Relaxed structures from a DFT study of one impact of a neutral 25 eV H atom on bare amorphous Al2O3; incident along the normal, aimed at a point 0.1 Å from the highest Al atom, on a line that passes 0.10 Å from Al 0.5 Å below the top and 1.69 Å from O at the top

They can include metastable forms, forms that only their symmetry keeps from distorting, and reference structures, such as a clean host or a free molecule. Many lattices were held, and may come from another functional. Learned potentials proposed many of the starting structures, and made any amorphous part.

A slab after an impact (72 Al, 12 H and 114 O atoms), relaxed in r2SCAN with the first 60 atoms held:
198
Lattice="10.2898 10.699 0 -10.437 10.699 0 0 0 24.1" pbc="T T F"
H 0.559 4.656 2
H 0.485 15.355 2
H -0.83 11.412 2.199
H 9.533 11.412 2.199
H -4.731 10.403 2.731
H 5.632 10.403 2.731
O 0.467 5.129 2.829
O -0.616 10.666 2.761
O 9.748 10.666 2.761
O 0.393 15.828 2.829
H -1.147 6.821 3.071
H -1.221 17.52 3.071
O -5.282 10.394 3.52
O 5.081 10.394 3.52
H -4.587 14.024 3.611
H 5.776 14.024 3.611
O -1.696 6.339 3.703
H -9.363 10.731 3.696
H 1 10.731 3.696
O -1.77 17.038 3.703
O -0.469 2.857 3.856
O -3.055 9.059 3.923
O 7.309 9.059 3.923
O -0.542 13.556 3.856
O -3.043 11.811 4.008
O 7.321 11.811 4.008
O -5.227 13.43 4.013
O 5.137 13.43 4.013
O 2.407 3.369 4.13
Al -0.915 4.684 4.081
Al 1.776 5.05 4.104
O 2.843 6.349 4.106
Al -1.723 10.293 4.097
Al 8.641 10.293 4.097
O 2.334 14.068 4.13
Al -0.988 15.383 4.081
Al 1.702 15.749 4.104
O 2.77 17.048 4.106
O -8.729 11.228 4.281
O 1.634 11.228 4.281
Al 1.059 2.227 4.485
Al 0.985 12.926 4.485
O -2.481 4.029 4.639
Al -4.743 11.76 4.626
Al 5.621 11.76 4.626
O -2.555 14.728 4.639
O -0.754 8.793 4.656
O -0.828 19.492 4.656
Al -1.891 2.212 4.85
Al -4.665 9.097 4.78
Al 5.698 9.097 4.78
Al -1.964 12.911 4.85
Al -2.292 7.673 4.858
Al -2.366 18.371 4.858
O -6.587 9.044 5.201
O 3.776 9.044 5.201
O 0.419 4.942 5.326
Al -6.573 13.875 5.336
Al 3.79 13.875 5.336
O 0.345 15.641 5.326
Al 3.135 7.39 5.429
O -1.055 11.412 5.42
O 9.31 11.409 5.42
Al 3.06 18.083 5.443
Al -7.436 10.631 5.494
Al 2.927 10.631 5.486
O -6.409 12.057 5.503
O 3.954 12.056 5.499
O -4.011 7.578 5.576
O 6.348 7.579 5.572
O -4.406 10.433 5.986
O 5.959 10.434 5.984
Al -3.467 4.168 6.134
Al -3.552 14.862 6.121
O 0.819 2.307 6.236
Al -0.067 8.27 6.169
O 0.747 13.01 6.235
O -5.295 14.859 6.189
O 5.077 14.852 6.195
Al -0.131 18.973 6.166
O 1.595 7.63 6.326
O -1.354 7.092 6.369
O -1.415 17.8 6.378
O 1.527 18.328 6.371
O -2.816 13.26 6.538
O 7.559 13.262 6.54
O 2.745 4.041 6.62
O 2.676 14.745 6.62
Al 0.212 0.589 6.744
O -6.243 6.621 6.654
O 4.104 6.628 6.658
Al 0.137 11.288 6.744
Al 0.969 4.003 6.774
Al 0.901 14.706 6.772
O -8.425 10.639 6.968
O 1.934 10.648 6.954
O -3.16 16.236 7.117
O -3.079 5.527 7.162
Al -4.49 6.853 7.198
Al 5.863 6.855 7.192
O -0.401 9.608 7.255
O -0.47 20.305 7.257
Al 4.012 4.935 7.604
Al 3.943 15.642 7.606
Al -4.478 10.11 7.697
Al 5.878 10.116 7.695
Al -1.399 6.032 7.799
Al -1.494 16.716 7.786
O -0.202 4.597 8.013
Al -2.339 12.528 8.019
Al 8.027 12.529 8.022
O -0.27 15.31 8.006
Al 1.849 7.189 8.051
Al 1.757 17.895 8.101
O -0.577 1.368 8.193
O -4.076 8.402 8.182
O 6.275 8.405 8.179
O -0.651 12.078 8.19
O 0.119 7.359 8.512
O -3.169 11.052 8.482
O 7.181 11.062 8.486
O 2.457 5.635 8.622
O 5.198 5.948 8.641
O -5.165 5.955 8.648
O -5.962 10.531 8.593
O 4.394 10.543 8.585
O 2.386 16.336 8.63
O 0.042 18.069 8.59
Al -7.835 10.356 8.698
Al 2.524 10.37 8.678
O -5.861 14.17 8.705
O 4.502 14.178 8.713
O 2.557 8.53 8.933
Al -0.27 9.042 8.927
Al -0.368 19.753 8.931
O -7.805 8.524 8.991
O -8.088 12.178 9.238
O 2.274 12.191 9.23
O -2.848 13.478 9.444
O 7.518 13.482 9.445
Al 0.603 1.367 9.542
O -1.802 5.838 9.533
Al 0.528 12.076 9.537
O -1.903 16.508 9.507
O -9.598 10.309 9.587
O 0.777 10.318 9.562
O -1.802 9.054 9.819
O 8.538 9.069 9.817
Al -6.934 13.323 9.84
Al 3.427 13.329 9.843
Al -0.482 4.6 9.908
Al -3.454 8.35 9.851
Al 6.893 8.353 9.851
Al -4.512 13.954 9.857
Al 5.852 13.955 9.861
Al -0.553 15.314 9.902
O -0.003 2.852 10.234
Al -2.566 10.631 10.165
Al 7.77 10.638 10.172
O -0.073 13.568 10.225
Al 2.384 5.383 10.39
Al -5.236 6.054 10.368
Al 5.119 6.053 10.363
Al -5.585 10.734 10.373
Al 4.76 10.737 10.367
Al 2.318 16.083 10.4
O -5.435 12.501 10.526
O 4.925 12.503 10.53
O -4.077 9.864 10.626
O 6.262 9.862 10.625
O 0.7 5.562 10.822
Al -7.644 8.368 10.814
Al 2.701 8.37 10.757
O 0.629 16.276 10.817
Al -1.638 2.611 10.922
O 2.957 3.867 10.857
O -4.271 4.652 10.912
O 3.524 6.703 10.885
O -3.913 7.075 10.867
O 6.44 7.074 10.863
Al -1.706 13.318 10.915
O 2.876 14.562 10.865
O -4.35 15.351 10.906
O 3.464 17.394 10.9
O -6.905 9.906 11.049
O 3.437 9.902 11.028
Al -2.643 5.724 11.166
O -1.76 11.657 11.23
O 8.572 11.655 11.246
Al -2.718 16.425 11.15
O -1.672 4.226 11.441
O -1.744 14.931 11.444
O 1.156 8.148 11.488
Al -0.031 6.97 11.595
Al -0.074 17.678 11.625
O 1.151 18.822 11.632
O -1.602 6.793 12.126
O -1.669 17.511 12.083
